Relaxed structures from a DFT study of Mo at the Σ5 (210)[001] symmetric tilt grain boundary in bcc W

They can include metastable forms and reference structures, such as a clean host or a free molecule. Learned potentials proposed many of the starting structures, and made any amorphous part.

A bicrystal and its third vector (MoW145), relaxed in r2SCAN:
146
Lattice="12.676 0 -0.0045 0 7.0861 -0.0001 -0.0095 -0.0002 26.4614" pbc="T T T"
W 3.167 1.662 0
W 10.77 1.755 0.142
W 0.666 1.752 0.316
W 5.542 4.137 1.034
W 2.364 4.174 1.057
W 8.751 4.184 1.052
W 11.905 4.212 1.065
W 7.13 6.47 1.429
W 4.012 6.429 1.458
W 10.298 6.395 1.516
W 0.83 6.363 1.567
W 5.562 1.445 2.296
W 8.791 1.417 2.392
W 2.383 1.398 2.482
W 11.904 1.383 2.52
W 0.8 3.532 3.139
W 3.967 3.548 3.104
W 10.339 3.547 3.122
W 7.16 3.55 3.091
W 5.57 5.703 3.705
W 8.738 5.696 3.743
W 2.397 5.684 3.769
W 11.905 5.68 3.788
W 0.814 0.698 4.534
W 3.992 0.701 4.483
W 7.151 0.707 4.458
W 10.316 0.701 4.512
W 2.398 2.837 5.239
W 5.569 2.84 5.184
W 8.74 2.839 5.208
W 11.906 2.839 5.261
W 0.814 4.967 5.916
W 3.984 4.967 5.883
W 7.151 4.969 5.87
W 10.322 4.97 5.901
W 5.569 0.005 6.579
W 8.737 0.004 6.603
W 2.4 7.083 6.63
W 11.906 7.081 6.654
W 3.984 2.116 7.332
W 7.152 2.119 7.316
W 10.321 2.12 7.349
W 0.813 2.117 7.362
W 2.402 4.248 8.025
W 5.568 4.248 7.973
W 8.736 4.25 7.994
W 11.907 4.246 8.049
W 3.979 6.385 8.722
W 7.152 6.388 8.702
W 0.813 6.38 8.775
W 10.328 6.386 8.751
W 5.567 1.407 9.445
W 2.399 1.39 9.488
W 8.735 1.403 9.464
W 11.907 1.383 9.526
W 0.821 3.537 10.14
W 4 3.539 10.11
W 10.305 3.541 10.127
W 7.137 3.555 10.094
W 5.566 5.703 10.717
W 2.454 5.671 10.84
W 8.727 5.688 10.755
W 11.907 5.643 10.936
W 3.957 0.691 11.716
W 7.167 0.722 11.67
W 0.79 0.618 11.805
W 10.346 0.666 11.765
W 2.408 2.903 12.178
W 5.562 2.872 12.166
W 8.697 2.909 12.172
W 11.874 2.946 12.196
W 7.017 5.322 12.909
W 4.432 5.331 13.095
Mo 9.497 5.436 13.23
W 1.886 5.33 13.367
W 11.976 5.322 13.553
W 0.754 2.871 14.295
W 3.908 2.903 14.283
W 7.118 2.945 14.265
W 10.295 2.908 14.29
W 5.526 0.618 14.656
W 2.359 0.691 14.746
W 8.646 0.665 14.696
W 11.825 0.721 14.791
W 7.085 5.642 15.525
W 3.863 5.67 15.622
W 0.75 5.703 15.745
W 10.265 5.687 15.706
W 5.495 3.535 16.321
W 8.687 3.539 16.334
W 2.316 3.538 16.351
W 11.855 3.553 16.367
W 7.085 1.382 16.935
W 0.749 1.406 17.017
W 3.917 1.39 16.973
W 10.257 1.402 16.997
W 2.337 6.384 17.74
W 5.503 6.379 17.686
W 8.664 6.385 17.711
W 11.84 6.387 17.759
W 3.914 4.247 18.437
W 7.086 4.245 18.412
W 0.748 4.247 18.489
W 10.256 4.249 18.467
W 2.332 2.115 19.13
W 5.503 2.116 19.099
W 8.671 2.119 19.113
W 11.84 2.118 19.145
W 3.916 7.082 19.832
W 7.086 7.08 19.808
W 0.747 0.004 19.882
W 10.255 0.003 19.858
W 5.502 4.967 20.545
W 2.332 4.966 20.578
W 8.671 4.969 20.561
W 11.841 4.969 20.591
W 3.918 2.836 21.222
W 7.086 2.839 21.2
W 0.747 2.839 21.278
W 10.252 2.838 21.253
W 5.503 0.697 21.927
W 8.676 0.701 21.95
W 2.325 0.7 21.979
W 11.841 0.706 22.003
W 3.919 5.683 22.692
W 7.087 5.679 22.673
W 10.255 5.695 22.718
W 0.746 5.703 22.756
W 5.516 3.531 23.323
W 8.653 3.547 23.34
W 2.349 3.547 23.357
W 11.833 3.55 23.37
W 7.088 1.383 23.941
W 3.933 1.397 23.98
W 10.201 1.416 24.069
W 0.755 1.444 24.165
W 5.486 6.362 24.895
W 8.694 6.394 24.946
W 2.304 6.428 25.003
W 11.862 6.47 25.033
W 0.774 4.136 25.428
W 3.953 4.174 25.404
W 7.087 4.211 25.396
W 10.241 4.183 25.409
W 5.65 1.752 26.145
W 8.222 1.755 26.32
